Relaxed structures from a DFT study of Co on Zr's site at the coherent twin boundary through the cations on (111) in ZrN (Fm-3m)

They can include metastable forms and reference structures, such as a clean host or a free molecule. Learned potentials proposed many of the starting structures, and made any amorphous part.

A guest at one site (CoN126Zr125, net moment 2.2 μB), relaxed in r2SCAN:
252
Lattice="9.7285 0 0 -4.8643 8.4252 0 0 0 37.2119" pbc="T T T"
Zr -0.003 3.786 1.249
Zr -1.588 6.531 1.249
Zr 1.582 6.531 1.249
Zr 1.599 0.925 1.315
Zr 4.861 0.936 1.286
Zr 8.123 0.925 1.315
Zr 3.241 3.743 1.286
Zr 6.482 3.743 1.287
Zr 4.862 6.574 1.315
N -0.003 1.883 2.581
N 3.239 1.871 2.595
N 6.484 1.871 2.595
N -1.634 4.674 2.601
N 1.628 4.675 2.602
N 4.861 4.681 2.595
N -3.236 7.482 2.581
N -0.003 7.499 2.602
N 3.229 7.482 2.581
Zr -1.6 2.776 3.894
Zr 1.595 2.776 3.894
Zr 4.861 2.808 3.918
Zr -0.003 5.616 3.896
Zr -3.262 5.653 3.894
Zr 3.256 5.653 3.894
Zr -1.664 8.42 3.894
Zr 1.658 8.42 3.894
Co 4.86 8.424 4.015
N -0.003 3.741 5.246
N 6.482 3.744 5.25
N -1.627 6.554 5.246
N 1.621 6.554 5.246
N 4.861 0.936 5.25
N 1.651 0.955 5.265
N 8.071 0.954 5.265
N 3.24 3.744 5.25
N 4.861 6.514 5.265
Zr -0.003 1.853 6.526
Zr -3.262 7.497 6.526
Zr 3.256 7.498 6.527
Zr 3.254 1.88 6.601
Zr 6.468 1.88 6.602
Zr -1.626 4.679 6.553
Zr 1.62 4.679 6.553
Zr 4.861 4.663 6.602
Zr -0.003 7.491 6.553
N 9.726 -0.001 7.826
N -1.615 2.801 7.825
N 1.609 2.801 7.825
N -3.247 5.627 7.825
N -0.003 5.616 7.828
N 3.241 5.627 7.824
N -1.635 8.42 7.825
N 1.629 8.42 7.824
N 4.861 2.808 7.854
Zr 1.615 0.933 9.231
Zr 4.861 0.93 9.237
Zr 8.107 0.933 9.231
Zr -0.003 3.744 9.232
Zr 3.235 3.746 9.237
Zr 6.487 3.746 9.237
Zr -1.625 6.552 9.232
Zr 1.618 6.552 9.232
Zr 4.861 6.556 9.231
N 3.238 0.002 10.635
N 6.484 0.002 10.635
N 9.725 -0.001 10.636
N 1.62 2.805 10.635
N 4.861 2.808 10.643
N 8.103 2.805 10.635
N -0.003 5.616 10.635
N 3.243 5.616 10.635
N 6.48 5.616 10.635
Zr -0.003 1.873 11.92
Zr 3.24 1.871 11.928
Zr 6.483 1.871 11.928
Zr -1.623 4.681 11.924
Zr 1.617 4.681 11.924
Zr 4.861 4.68 11.928
Zr -3.245 7.488 11.92
Zr -0.003 7.487 11.924
Zr 3.239 7.488 11.92
N 1.617 0.935 13.229
N 4.861 0.935 13.228
N 8.105 0.935 13.229
N -0.003 3.743 13.228
N 3.239 3.744 13.228
N 6.483 3.744 13.229
N -1.626 6.553 13.228
N 1.62 6.553 13.228
N 4.861 6.554 13.229
Zr 9.725 -0.001 14.58
Zr 1.619 2.809 14.58
Zr 4.861 2.808 14.581
Zr 8.104 2.809 14.58
Zr -0.003 5.616 14.58
Zr 3.239 5.615 14.58
Zr 6.483 5.616 14.58
Zr -1.623 8.424 14.58
Zr 1.617 8.424 14.58
N -0.003 1.872 15.903
N 3.239 1.871 15.904
N 6.483 1.871 15.904
N -1.624 4.68 15.904
N 1.618 4.68 15.904
N 4.861 4.681 15.904
N -3.246 7.488 15.903
N -0.003 7.488 15.904
N 3.239 7.488 15.903
Zr 1.618 0.935 17.217
Zr 4.861 0.936 17.217
Zr 8.104 0.935 17.217
Zr -0.003 3.744 17.218
Zr 3.24 3.744 17.217
Zr 6.482 3.744 17.217
Zr -1.625 6.552 17.218
Zr 1.619 6.552 17.218
Zr 4.861 6.552 17.217
N 3.24 0 18.547
N 6.482 0 18.547
N 9.725 -0.001 18.547
N 1.619 2.808 18.547
N 4.861 2.808 18.548
N 8.104 2.808 18.547
N -0.003 5.616 18.545
N 3.24 5.616 18.547
N 6.482 5.616 18.547
Zr -0.003 1.872 19.876
Zr 3.239 1.871 19.876
Zr 6.483 1.871 19.876
Zr -1.623 4.681 19.876
Zr 1.617 4.681 19.876
Zr 4.861 4.68 19.876
Zr -3.246 7.488 19.876
Zr -0.003 7.487 19.876
Zr 3.24 7.488 19.876
N 1.618 0.935 21.189
N 4.861 0.936 21.188
N 8.105 0.935 21.189
N -0.003 3.743 21.19
N 3.24 3.744 21.188
N 6.483 3.744 21.188
N -1.625 6.553 21.19
N 1.619 6.553 21.19
N 4.861 6.553 21.189
Zr 3.24 0 22.512
Zr 6.482 0 22.512
Zr 9.726 -0.001 22.513
Zr 1.619 2.808 22.512
Zr 4.861 2.808 22.514
Zr 8.103 2.808 22.512
Zr -0.003 5.616 22.512
Zr 3.24 5.615 22.512
Zr 6.482 5.615 22.512
N -0.003 1.872 23.864
N 3.239 1.871 23.865
N 6.484 1.871 23.865
N -1.624 4.68 23.864
N 1.618 4.68 23.864
N 4.861 4.681 23.865
N -3.246 7.488 23.864
N -0.003 7.488 23.864
N 3.24 7.488 23.864
Zr 1.618 0.936 25.173
Zr 4.861 0.936 25.171
Zr 8.104 0.936 25.173
Zr -0.003 3.744 25.172
Zr 3.24 3.744 25.171
Zr 6.482 3.744 25.171
Zr -1.624 6.552 25.172
Zr 1.618 6.552 25.172
Zr 4.861 6.552 25.173
N 9.726 -0.001 26.453
N 1.618 2.808 26.454
N 4.861 2.808 26.457
N 8.104 2.808 26.454
N -0.003 5.616 26.456
N 3.239 5.616 26.454
N 6.483 5.616 26.454
N -1.624 8.424 26.454
N 1.618 8.424 26.454
Zr -0.003 1.872 27.857
Zr 3.24 1.872 27.857
Zr 6.483 1.872 27.857
Zr -1.625 4.68 27.858
Zr 1.619 4.68 27.858
Zr 4.861 4.68 27.857
Zr -3.246 7.488 27.857
Zr -0.003 7.489 27.858
Zr 3.24 7.488 27.857
N 3.239 0.001 29.26
N 6.484 0.001 29.26
N 9.726 -0.001 29.259
N 1.619 2.806 29.26
N 4.861 2.808 29.265
N 8.104 2.806 29.26
N -0.003 5.616 29.263
N 3.241 5.617 29.26
N 6.481 5.617 29.26
Zr 1.618 0.935 30.539
Zr 4.861 0.932 30.538
Zr 8.105 0.935 30.539
Zr -0.003 3.745 30.536
Zr 3.237 3.745 30.538
Zr 6.486 3.746 30.539
Zr -1.624 6.552 30.536
Zr 1.618 6.552 30.536
Zr 4.861 6.553 30.539
N -0.003 1.875 31.848
N 3.242 1.873 31.847
N 6.48 1.873 31.847
N -1.629 4.677 31.849
N 1.623 4.678 31.849
N 4.861 4.678 31.847
N -3.243 7.487 31.848
N -0.003 7.494 31.849
N 3.237 7.487 31.848
Zr 3.237 0.001 33.205
Zr 6.486 0.001 33.205
Zr 9.726 -0.001 33.208
Zr 1.618 2.804 33.205
Zr 4.862 2.808 33.205
Zr 8.104 2.805 33.204
Zr -0.003 5.616 33.19
Zr 3.243 5.618 33.205
Zr 6.48 5.618 33.204
N 1.62 0.936 34.527
N 4.861 0.933 34.519
N 8.103 0.936 34.527
N -0.003 3.742 34.522
N 3.237 3.745 34.519
N 6.485 3.745 34.52
N -1.626 6.553 34.522
N 1.62 6.553 34.521
N 4.861 6.551 34.527
Zr -0.003 1.868 35.836
Zr 3.241 1.873 35.837
Zr 6.481 1.872 35.837
Zr -1.624 4.681 35.835
Zr 1.618 4.681 35.835
Zr 4.861 4.678 35.837
Zr -3.249 7.49 35.836
Zr -0.003 7.487 35.835
Zr 3.243 7.49 35.836
N -0.003 5.616 37.118
N 3.229 0.001 37.172
N 6.494 0.002 37.172
N 9.726 -0.001 37.171
N 1.615 2.797 37.172
N 4.861 2.808 37.167
N 8.108 2.797 37.172
N 3.247 5.625 37.172
N 6.476 5.624 37.172

A guest at one site (CoN126Zr125, net moment 1.7 μB), relaxed in r2SCAN:
252
Lattice="9.7285 0 0 -4.8643 8.4252 0 0 0 37.2119" pbc="T T T"
Zr 1.621 0.936 1.275
Zr 4.861 0.939 1.279
Zr 8.105 0.939 1.279
Zr -0.003 3.742 1.281
Zr 3.244 3.741 1.279
Zr 6.482 3.742 1.275
Zr -1.625 6.552 1.281
Zr 1.619 6.551 1.266
Zr 4.866 6.55 1.279
N 0.001 1.869 2.597
N 3.24 1.871 2.603
N 6.484 1.87 2.595
N -1.624 4.679 2.589
N 1.62 4.675 2.588
N 4.862 4.681 2.595
N -3.245 7.492 2.597
N -0.005 7.49 2.588
N 3.245 7.49 2.586
Zr 0.001 0.001 3.922
Zr 3.237 0 3.924
Zr -1.624 2.814 3.915
Zr 1.618 2.804 3.924
Zr 4.871 2.812 3.916
Zr -3.24 5.612 3.915
Zr 0.002 5.618 3.907
Zr 3.235 5.619 3.906
Zr 1.62 8.417 3.906
N 1.608 6.545 5.228
N 1.628 0.94 5.279
N 4.851 0.948 5.268
N 8.115 0.943 5.26
N 0.001 3.73 5.267
N 3.246 3.727 5.268
N 6.483 3.743 5.264
N -1.634 6.561 5.267
N 4.874 6.556 5.26
Zr 3.213 7.472 6.536
Zr 0.019 1.846 6.618
Zr 3.224 1.862 6.635
Zr 6.495 1.874 6.569
Zr -1.62 4.681 6.561
Zr 1.621 4.699 6.552
Zr 4.87 4.688 6.569
Zr -3.256 7.519 6.618
Zr 0.016 7.48 6.552
N 6.487 0 7.847
N 4.882 2.819 7.845
N 1.603 2.86 7.833
N 3.244 5.618 7.847
N -1.586 8.384 7.833
N 4.788 8.381 7.808
N -1.599 2.797 7.86
N -3.242 5.642 7.86
N 0 5.617 7.853
Zr 4.87 0.933 9.247
Zr 8.121 0.895 9.247
Co 2.172 1.254 9.247
Zr 0.022 3.76 9.247
Zr 3.243 3.751 9.247
Zr 6.505 3.756 9.247
Zr -1.597 6.564 9.247
Zr 1.628 6.557 9.247
Zr 4.836 6.585 9.247
N 6.487 0 10.646
N -1.599 2.797 10.634
N 4.882 2.819 10.649
N -3.242 5.642 10.634
N 0 5.617 10.641
N 3.244 5.618 10.646
N 1.603 2.86 10.661
N -1.586 8.384 10.661
N 4.788 8.381 10.686
Zr 0.019 1.846 11.876
Zr 3.224 1.862 11.859
Zr 6.495 1.874 11.925
Zr -1.62 4.681 11.933
Zr 1.621 4.699 11.942
Zr 4.87 4.688 11.925
Zr -3.256 7.519 11.876
Zr 0.016 7.48 11.942
Zr 3.213 7.472 11.958
N 1.628 0.94 13.215
N 4.851 0.948 13.226
N 8.115 0.943 13.234
N 0.001 3.73 13.227
N 3.246 3.727 13.226
N 6.483 3.743 13.23
N -1.634 6.561 13.227
N 4.874 6.556 13.234
N 1.608 6.545 13.266
Zr 0.001 0.001 14.572
Zr 3.237 0 14.57
Zr -1.624 2.814 14.579
Zr 1.618 2.804 14.57
Zr 4.871 2.812 14.578
Zr -3.24 5.612 14.579
Zr 0.002 5.618 14.587
Zr 3.235 5.619 14.588
Zr 1.62 8.417 14.588
N 0.001 1.869 15.897
N 3.24 1.871 15.891
N 6.484 1.87 15.899
N -1.624 4.679 15.905
N 1.62 4.675 15.906
N 4.862 4.681 15.899
N -3.245 7.492 15.897
N -0.005 7.49 15.906
N 3.245 7.49 15.908
Zr 1.621 0.936 17.219
Zr 4.861 0.939 17.215
Zr 8.105 0.939 17.214
Zr -0.003 3.742 17.213
Zr 3.244 3.741 17.215
Zr 6.482 3.742 17.219
Zr -1.625 6.552 17.213
Zr 1.619 6.551 17.228
Zr 4.866 6.55 17.214
N 6.485 0 18.543
N -1.622 2.808 18.547
N 1.618 2.809 18.544
N 4.863 2.808 18.548
N -3.243 5.617 18.547
N -0.003 5.615 18.545
N 3.242 5.616 18.543
N -1.622 8.422 18.544
N 4.862 8.424 18.542
Zr -0.001 1.87 19.874
Zr 3.241 1.871 19.871
Zr 6.484 1.869 19.873
Zr -1.622 4.681 19.873
Zr 1.621 4.679 19.875
Zr 4.861 4.681 19.873
Zr -3.245 7.489 19.874
Zr -0.001 7.489 19.875
Zr 3.242 7.488 19.875
N 1.621 0.936 21.189
N 4.861 0.936 21.188
N 8.106 0.936 21.188
N -0.001 3.743 21.187
N 3.242 3.742 21.188
N 6.484 3.743 21.185
N -1.624 6.553 21.187
N 1.62 6.552 21.187
N 4.864 6.552 21.188
Zr 1.619 2.809 22.508
Zr 4.864 2.808 22.509
Zr 8.105 2.808 22.509
Zr -0.002 5.616 22.509
Zr 3.241 5.617 22.509
Zr 6.485 5.615 22.509
Zr -1.623 8.423 22.508
Zr 1.62 8.423 22.509
Zr 4.862 8.424 22.508
N -0.001 1.87 23.861
N 3.24 1.871 23.861
N 6.484 1.871 23.86
N -1.623 4.68 23.861
N 1.621 4.679 23.862
N 4.862 4.68 23.86
N -3.245 7.489 23.861
N -0.002 7.489 23.862
N 3.242 7.489 23.863
Zr 1.62 0.936 25.172
Zr 4.863 0.935 25.17
Zr 8.105 0.936 25.17
Zr -0.002 3.744 25.17
Zr 3.242 3.744 25.17
Zr 6.484 3.744 25.168
Zr -1.622 6.551 25.17
Zr 1.62 6.552 25.169
Zr 4.863 6.551 25.17
N 1.619 2.808 26.45
N -1.623 8.424 26.45
N 4.862 8.424 26.449
N 4.863 2.808 26.45
N 8.105 2.808 26.45
N -0.001 5.616 26.451
N 3.241 5.616 26.45
N 6.485 5.616 26.45
N 1.62 8.424 26.45
Zr -0.002 1.872 27.853
Zr 3.242 1.872 27.853
Zr 6.484 1.871 27.853
Zr -1.623 4.68 27.853
Zr 1.62 4.68 27.853
Zr 4.863 4.68 27.853
Zr -3.244 7.488 27.853
Zr -0.001 7.488 27.853
Zr 3.241 7.488 27.853
N 1.619 2.808 29.256
N 4.863 2.808 29.255
N 8.105 2.808 29.255
N -0.001 5.616 29.255
N 3.241 5.616 29.256
N 6.485 5.616 29.255
N -1.623 8.424 29.256
N 1.62 8.424 29.256
N 4.862 8.424 29.256
Zr 1.62 0.936 30.534
Zr 4.863 0.935 30.535
Zr 8.105 0.936 30.535
Zr -0.002 3.744 30.536
Zr 3.242 3.744 30.535
Zr 6.484 3.744 30.538
Zr -1.622 6.551 30.536
Zr 1.62 6.552 30.537
Zr 4.863 6.551 30.535
N -0.001 1.87 31.844
N 3.24 1.871 31.845
N 6.484 1.871 31.845
N -1.623 4.68 31.845
N 1.621 4.679 31.844
N 4.862 4.68 31.845
N -3.245 7.489 31.844
N -0.002 7.489 31.844
N 3.242 7.489 31.843
Zr 1.619 2.809 33.198
Zr 4.864 2.808 33.197
Zr 8.105 2.808 33.197
Zr -0.002 5.616 33.197
Zr 3.241 5.617 33.197
Zr 6.485 5.615 33.197
Zr -1.623 8.423 33.198
Zr 1.62 8.423 33.197
Zr 4.862 8.424 33.198
N 1.621 0.936 34.517
N 4.861 0.936 34.518
N 8.106 0.936 34.518
N -0.001 3.743 34.519
N 3.242 3.742 34.518
N 6.484 3.743 34.521
N -1.624 6.553 34.519
N 1.62 6.552 34.519
N 4.864 6.552 34.518
Zr -0.001 1.87 35.832
Zr 3.241 1.871 35.835
Zr 6.484 1.869 35.833
Zr -1.622 4.681 35.832
Zr 1.621 4.679 35.83
Zr 4.861 4.681 35.833
Zr -3.245 7.489 35.832
Zr -0.001 7.489 35.83
Zr 3.242 7.488 35.831
N 6.485 0 37.162
N -1.622 2.808 37.159
N 1.618 2.809 37.162
N 4.863 2.808 37.158
N -3.243 5.617 37.159
N -0.003 5.615 37.161
N 3.242 5.616 37.162
N -1.622 8.422 37.162
N 4.862 8.424 37.163

A guest at one site (CoN126Zr125, net moment 1.2 μB), relaxed in r2SCAN:
252
Lattice="9.7285 0 0 -4.8643 8.4252 0 0 0 37.2119" pbc="T T T"
Zr 1.621 0.936 1.269
Zr 4.864 0.94 1.272
Zr 8.108 0.94 1.272
Zr -0.003 3.742 1.272
Zr 3.246 3.742 1.272
Zr 6.486 3.745 1.267
Zr -1.625 6.552 1.272
Zr 1.621 6.553 1.259
Zr 4.868 6.552 1.272
N 0.004 1.87 2.593
N 3.239 1.87 2.593
N 6.486 1.874 2.585
N -1.623 4.68 2.585
N 1.621 4.674 2.579
N 4.865 4.68 2.585
N -3.243 7.493 2.593
N -0.006 7.492 2.579
N 3.249 7.492 2.579
Zr 0.002 0.001 3.916
Zr 3.241 0.001 3.916
Zr 1.621 2.806 3.916
Zr 4.869 2.811 3.908
Zr 8.102 2.811 3.908
Zr 0.005 5.62 3.892
Zr 3.238 5.62 3.892
Zr 6.486 5.611 3.908
Zr 1.621 8.42 3.892
N 1.621 6.553 5.202
N 1.621 0.936 5.261
N 4.857 0.945 5.255
N 8.114 0.945 5.255
N -0.004 3.734 5.255
N 3.247 3.734 5.255
N 6.486 3.745 5.26
N -1.632 6.555 5.255
N 4.875 6.555 5.255
Zr 1.621 4.711 6.531
Zr 0.026 7.474 6.531
Zr 3.217 7.474 6.531
Zr 0.036 1.852 6.622
Zr 3.207 1.852 6.622
Zr 6.486 1.871 6.562
Zr -1.621 4.681 6.562
Zr 4.863 4.681 6.562
Zr -3.243 7.53 6.622
N 6.486 0 7.842
N 1.621 2.895 7.782
N 0 5.617 7.842
N 3.243 5.617 7.842
N -1.546 8.382 7.782
N 4.789 8.382 7.782
N -1.608 2.8 7.854
N 4.851 2.8 7.854
N -3.243 5.633 7.854
Zr 4.848 0.912 9.232
Zr 8.124 0.912 9.232
Zr 0.03 3.742 9.232
Zr 3.213 3.742 9.232
Zr 6.486 3.745 9.248
Zr -1.609 6.58 9.232
Zr 1.621 6.553 9.24
Zr 4.851 6.58 9.232
Co 1.621 0.936 10.014
N 6.486 0 10.642
N -1.607 2.8 10.643
N 4.85 2.8 10.643
N 1.621 2.864 10.649
N -3.243 5.633 10.643
N 0 5.617 10.642
N 3.243 5.617 10.642
N -1.573 8.397 10.649
N 4.816 8.397 10.649
Zr 0.011 1.866 11.91
Zr 3.232 1.866 11.91
Zr 6.486 1.869 11.925
Zr -1.619 4.682 11.925
Zr 1.621 4.694 11.94
Zr 4.861 4.682 11.925
Zr -3.243 7.501 11.91
Zr 0.012 7.482 11.94
Zr 3.231 7.482 11.94
N 4.856 0.945 13.233
N 8.116 0.945 13.233
N -0.003 3.733 13.233
N 3.246 3.733 13.233
N 6.486 3.745 13.227
N -1.633 6.556 13.233
N 1.621 6.553 13.241
N 4.876 6.556 13.233
N 1.621 0.936 13.265
Zr 1.621 2.813 14.588
Zr 4.873 2.813 14.59
Zr 8.099 2.813 14.59
Zr 0.005 5.62 14.589
Zr 3.238 5.62 14.589
Zr 6.486 5.607 14.59
Zr -1.617 8.423 14.588
Zr 1.621 8.419 14.589
Zr 4.86 8.423 14.588
N 0.002 1.871 15.903
N 3.241 1.871 15.903
N 6.486 1.867 15.907
N -1.617 4.683 15.907
N 1.621 4.68 15.915
N 4.86 4.683 15.907
N -3.243 7.492 15.903
N 0 7.489 15.915
N 3.243 7.489 15.915
Zr 1.621 0.936 17.228
Zr 4.864 0.94 17.221
Zr 8.107 0.94 17.221
Zr -0.003 3.743 17.221
Zr 3.246 3.743 17.221
Zr 6.486 3.745 17.218
Zr -1.625 6.551 17.221
Zr 1.621 6.553 17.222
Zr 4.867 6.551 17.221
N 6.486 0 18.548
N 1.621 2.812 18.548
N 0 5.617 18.548
N 3.243 5.617 18.548
N -1.619 8.424 18.548
N 4.862 8.424 18.548
N -1.623 2.809 18.552
N 4.866 2.809 18.552
N -3.243 5.615 18.552
Zr 0.002 1.871 19.876
Zr 3.241 1.871 19.876
Zr 6.486 1.87 19.879
Zr -1.62 4.682 19.879
Zr 1.621 4.68 19.88
Zr 4.863 4.682 19.879
Zr -3.243 7.492 19.876
Zr -0.001 7.489 19.88
Zr 3.243 7.489 19.88
N 1.621 0.936 21.196
N 4.863 0.938 21.19
N 8.108 0.938 21.19
N -0.001 3.743 21.19
N 3.244 3.743 21.19
N 6.486 3.745 21.187
N -1.623 6.553 21.19
N 1.621 6.553 21.189
N 4.866 6.553 21.19
Zr -1.623 2.809 22.511
Zr 1.621 2.811 22.51
Zr 4.866 2.809 22.511
Zr -3.243 5.615 22.511
Zr 0.001 5.617 22.511
Zr 3.242 5.617 22.511
Zr -1.619 8.424 22.51
Zr 1.621 8.424 22.511
Zr 4.862 8.424 22.51
N 0.002 1.871 23.862
N 3.241 1.871 23.862
N 6.486 1.871 23.862
N -1.621 4.681 23.862
N 1.621 4.679 23.864
N 4.864 4.681 23.862
N -3.243 7.492 23.862
N -0.002 7.49 23.864
N 3.244 7.49 23.864
Zr 1.621 0.936 25.174
Zr 4.865 0.937 25.171
Zr 8.106 0.937 25.171
Zr -0.001 3.745 25.171
Zr 3.244 3.745 25.171
Zr 6.486 3.745 25.169
Zr -1.621 6.552 25.171
Zr 1.621 6.553 25.168
Zr 4.864 6.552 25.171
N -0.001 0 26.45
N 3.244 0 26.45
N 6.486 0 26.451
N -1.622 2.809 26.451
N 1.621 2.809 26.45
N 4.865 2.809 26.451
N -3.243 5.616 26.451
N 0 5.617 26.451
N 3.242 5.617 26.451
Zr 0 1.873 27.852
Zr 3.243 1.873 27.852
Zr 6.486 1.872 27.852
Zr -1.621 4.681 27.852
Zr 1.621 4.681 27.852
Zr 4.864 4.681 27.852
Zr -3.243 7.489 27.852
Zr 0 7.489 27.852
Zr 3.242 7.489 27.852
N 0 0 29.255
N 3.243 0 29.255
N 6.486 0 29.254
N -1.622 2.809 29.254
N 1.621 2.809 29.255
N 4.865 2.809 29.254
N -3.243 5.616 29.254
N 0 5.617 29.254
N 3.242 5.617 29.254
Zr 1.621 0.936 30.532
Zr 4.865 0.937 30.533
Zr 8.106 0.937 30.533
Zr -0.001 3.745 30.533
Zr 3.244 3.745 30.533
Zr 6.486 3.745 30.536
Zr -1.621 6.552 30.533
Zr 1.621 6.553 30.534
Zr 4.864 6.552 30.533
N 0.001 1.871 31.841
N 3.241 1.871 31.841
N 6.486 1.872 31.842
N -1.621 4.681 31.842
N 1.621 4.679 31.84
N 4.864 4.681 31.842
N -3.243 7.491 31.841
N -0.001 7.49 31.84
N 3.244 7.49 31.84
Zr -0.001 0 33.195
Zr 3.244 0 33.195
Zr -1.622 2.808 33.193
Zr 1.621 2.809 33.195
Zr 4.864 2.808 33.193
Zr -3.243 5.617 33.193
Zr 0.001 5.617 33.193
Zr 3.242 5.617 33.193
Zr 1.621 8.424 33.193
N 1.621 0.936 34.513
N 4.864 0.937 34.513
N 8.108 0.937 34.513
N -0.001 3.744 34.513
N 3.244 3.744 34.513
N 6.486 3.745 34.516
N -1.623 6.553 34.513
N 1.621 6.553 34.516
N 4.865 6.553 34.513
Zr 0.001 1.872 35.828
Zr 3.242 1.872 35.828
Zr 6.486 1.871 35.827
Zr -1.62 4.682 35.827
Zr 1.621 4.679 35.824
Zr 4.863 4.682 35.827
Zr -3.243 7.49 35.828
Zr -0.001 7.49 35.824
Zr 3.244 7.49 35.824
N 6.486 0.001 37.154
N -1.621 2.808 37.152
N 1.621 2.81 37.156
N 4.864 2.808 37.152
N -3.243 5.617 37.152
N -0.001 5.616 37.154
N 3.244 5.616 37.154
N -1.62 8.424 37.156
N 4.863 8.424 37.156
